Calculated properties

Compound; Symmetry; System; Theory; Remark; Result
ordered Ta0.25Nb0.75N (20-23) surface; P-6m2; -; DFT (r2SCAN); -; surface energy 3.02 J/m2
scandium tin sulfide (Sc2SnS4); Pnma; (100) face; DFT (r2SCAN); -; IP 5.59 eV
monoclinic CaGa2O4; -; -; DFT (r2SCAN); -; "E_b (hydrogenic donor) 60.3 meV; effective donor Bohr radius a_D 10.9 Å; total (electronic + ionic) dielectric constant ε_0 for screening of a point charge 11.1"
zinc tungsten oxide (Zn3WO6); Pa-3; -; DFT (r2SCAN); -; "mass per unit volume 6.55 g/cm³; energy above the lowest-energy combination of other phases 69 meV atom⁻¹; cohesive energy 4.81 eV per atom"
lithium copper chloride (Li7CuCl8); Fm-3m; -; DFT (r2SCAN); -; "shear modulus 20 GPa; tensile modulus 51 GPa"
sodium nickel nitride (Na2NiN); P-3m1; -; DFT (r2SCAN); -; E_f -0.16 eV per atom
CsAl7Sb4As2Te2; I-4m2; -; r2SCAN+rVV10; -; V/N 29.2 A^3/atom
Li4Sr4Ga3AlN8; Pm; -; r2SCAN+U ΔSCF, scaled to measurement; -; estimated lowest 4f→5d absorption energy of Ce³⁺ 2.29 eV
K-Co-Ga compound KCo4Ga6; Cmmm; -; DFT (r2SCAN); -; incompressibility 52 GPa
nickel boride (Ni2B); I4/mcm; -; DFT (r2SCAN); -; "shear modulus 114 GPa; tensile modulus 300 GPa"
Fe-Pd-Be compound Fe15Pd44Be; P4/m; -; DFT (r2SCAN); -; "mass per unit volume 10.70 g/cm³; energy above the lowest-energy combination of other phases 15 meV atom⁻¹; cohesive energy 4.40 eV per atom; DOS at the Fermi level 0.42 per eV per atom"
ZrTi4N5; I4/m; interstitial H; DFT (r2SCAN); -; "binding energy of a single interstitial H atom -2.14 eV; V(host + one H atom) − V(host) 2.9 Å^3; change in total magnetic moment of the cell on adding one H atom 0.00 μB"
Co2FeSi; Fm-3m; -; DFT (r2SCAN); -; V/N 11.0 A^3/atom
TaVN2; P-6m2; -; DFT (r2SCAN); -; "shear modulus 253 GPa; tensile modulus 611 GPa"
elpasolite AlCs2F6K (111) surface; Fm-3m; -; DFT (r2SCAN); may be polar; surface energy 0.79 J/m2
Mg2HfSe4; P4122; -; r2SCAN+rVV10; -; "mass per unit volume 5.26 g/cm³; energy above the lowest-energy combination of other phases 44 meV atom⁻¹; cohesive energy 4.48 eV per atom"